Computed values

- Na-Au-In compound NaAu4In2 (space group I4/mmm), (0 0 1) surface plane: r2SCAN meta-GGA vacuum work function 4.30 eV
- Mg-Ni-Al compound MgNiAl3 (space group P4/mmm), (1 0 5) surface plane, NM calculation: r2SCAN meta-GGA vacuum work function 4.17 eV
- ZrTi5N4 (space group C2/m), (11-2) surface: r2SCAN meta-GGA vacuum work function 3.19 eV
- Ca (space group Im-3m), (211) surface: r2SCAN meta-GGA vacuum work function 2.81 eV; vs experiment: Ca (Fm-3m): work function = 2.8 eV (average of many determinations)